Ag$_3$Cu$_3$Sn$_2$ in Pm, no. 6 / GGA-PBEsol / density of states within about 0.4 eV of the Fermi level 0.243 states/eV per atom
HfZrN2 in P-6m2, under -1.2% of biaxial strain in the (0001) plane / GGA-PBE / density of states within about 0.4 eV of the Fermi level 0.256 states/eV per atom